DFT results

Calculations on Pd$_{10}$Au$_2$In$_3$Bi (Pmmm, No. 47) with MACE-MPA-0 (machine-learned potential) yield a heat of formation of -0.4 eV atom⁻¹.
With GGA-PBEsol, we obtain for Zr$_3$Ti$_2$VNi$_2$ (C2, No. 5) a heat of formation of -0.1 eV atom⁻¹.
Calculations on Li$_2$Ge$_4$O$_9$ (Pca2$_1$, No. 29) with HSE yield a heat of formation of -1.8 eV atom⁻¹.
Calculations on Hf$_4$Ir (Ibam, No. 72) with r²SCAN (remark: doubtful: it includes the strain energy of another functional's geometry) yield a heat of formation of -0.3 eV atom⁻¹.
Calculations on Ti$_3$NbSiC$_2$ (Cmcm, No. 63) with PET-MAD-S 1.6 (machine-learned potential) yield a heat of formation of -0.9 eV atom⁻¹.
With HSE, we obtain for NbTa$_4$Mo (C2/m, No. 12) a heat of formation of -0.1 eV atom⁻¹.
With GGA-PBEsol, we obtain for Cd$_5$Be$_3$S$_7$Te (Cm, No. 8) a heat of formation of -0.7 eV atom⁻¹.
Calculations on Ga$_7$AlAs$_2$Sb$_6$ (R3m, No. 160) with PET-MAD-S 1.6 (machine-learned potential) yield a heat of formation of -0.3 eV atom⁻¹.